Computed values

Ti2Co3Sn2 (R3m) by DFT-r2SCAN → calculated band gap 0.00 eV
Sn₅Te₆ (No. 166) by HSE06+D3 → calculated band gap 0.00 eV
MgK₂Te₂ (No. 72) by DFT-HSE06 → calculated band gap 3.17 eV
Ga₄SrSe₇ (No. 7) by G0W0 with spin-orbit coupling → calculated band gap 3.01 eV
MgSc₂N (No. 59) by DFT-r2SCAN → calculated band gap 0.00 eV
V₂SrO₅ (No. 59) by DFT-HSE06 → calculated band gap 3.28 eV
Mg₂SCl₂ (No. 164) by DD-r²SCANH → calculated band gap 6.66 eV
PbBa (No. 63) by DFT-r2SCAN → calculated band gap 0.00 eV